Computed values

Compound; System; Functional; Remark; Work function [eV]
SnSeTe; sheet, on the lattice of MoSeTe; GGA-PBE; doubtful; 5.44
SnHfS2Se2; isolated sheet, in the unit cell of SnGeS2Se2; GGA-PBEsol; doubtful; 5.58
HfZrTaSe6; isolated sheet, biaxial in-plane strain ε = +0.75%; GGA-PBEsol; -; 4.99
AgBiPCl; isolated sheet; DFT-LDA; doubtful; 4.09
Ga2SeTe2; isolated sheet; HSEsol; doubtful: this k-mesh is coarse for a metal; 5.24
Zn3FeBr8; sheet; GGA-PBEsol; -; 5.21
TaWS3Se; isolated sheet, uniaxial strain of -2% in the sheet plane, transverse to the shortest primitive vector; RPBE; doubtful; 5.43
TiSe2 (titanium(IV) selenide); isolated sheet, biaxial in-plane strain ε = +0.5%; GGA-PBEsol; -; 5.37
FeSe (ferrous selenide); isolated sheet; GGA-PBEsol; doubtful; 4.33
ReMoS4; isolated sheet, uniaxial strain of +0.8% in the sheet plane, transverse to the shortest primitive vector; GGA-PBE; -; 4.33
VSe2; sheet; GGA-PBE; -; 5.00
ReSSe; isolated sheet; GGA-PBEsol; doubtful; 4.24